DFT results

Formula & System & Method & Nearest Zn–C distance between neighboring molecules [Å] \\
\hline
solid Zn3(C6H12NO)3(Me)3 (C6H12NO has SMILES CC([O-])=NC(C)(C)C) & molecular crystal, space group P-1, 2 formula units per primitive cell & rev-vdW-DF2 & 3.85 \\